Calculated properties

With r²SCAN, we obtain for Ti2TaRh3 intermetallic (space group P4/mmm, no. 123) an electronic density of states near the Fermi level (within about 0.4 eV) of 0.931 states/eV per atom.